{"compound": "PbB2O3F2", "space_group": "P31m", "method": "r2SCAN shifted to the HSE06 gap with spin–orbit coupling", "refractive index at 589 nm (across c)": 1.83, "refractive index at 589 nm (along c)": 1.85}
{"compound": "CaHfO3", "space_group": "R-3", "method": "GW (G₀W₀@r2SCAN)", "calculated band gap [eV]": 7.3}
{"compound": "LiTl3Te2Se6", "space_group": "C2/m", "method": "r2SCAN+rVV10", "electrons per atom (filled shells, Tl 6s)": 1.8, "band centre from the valence band top (filled shells, Tl 6s) [eV]": -4.91, "electrons per atom (filled shells, Tl 6p)": 1.1, "electrons per atom (filled shells, Te 5s)": 2.0, "band centre from the valence band top (filled shells, Te 5s) [eV]": -11.70, "electrons per atom (filled shells, Te 5p)": 3.2}
{"compound": "Ag2Zn", "space_group": "I4/mmm", "method": "r2SCAN meta-GGA", "permittivity at 633 nm (ε1)": -20, "permittivity at 633 nm (ε2)": 2.7}
{"compound": "Pd4B", "space_group": "I41/amd", "method": "r2SCAN meta-GGA", "mean interband ε2 from 800 to 2500 nm": 33}
{"compound": "KAg2SbS4", "space_group": "I-42m", "method": "r2SCAN+rVV10", "density [g/cm³]": 4.26}
{"compound": "La2Co7", "space_group": "R-3m", "method": "r2SCAN meta-GGA", "mean Bader basin volume (La) [Å³]": 19.9, "mean Bader basin volume (Co) [Å³]": 14.2}
{"compound": "Cs2RbTaTe4", "space_group": "I-42m", "method": "r2SCAN+rVV10", "nearest neighbours (Ta–Te) [Å]": 2.62, "nearest neighbours (Rb–Te) [Å]": 3.55, "nearest neighbours (Cs–Te) [Å]": 3.71}